Computed values

Task: estimate the DFT (r2SCAN) result for H_i near the a-ZrO2/a-Al2O3 interface (0.3 Å from interface 2 in a-Al2O3, bonded to 1 O for q = +1 and to 2 Zr for q = -1) (remark: one site in one model; shallow levels aren't counted).
Answer: most stable defect charge state with the Fermi energy at the amorphous ZrO2 valence-band edge 1 e and equilibrium charge state at EF = EC in a-ZrO2 -1 e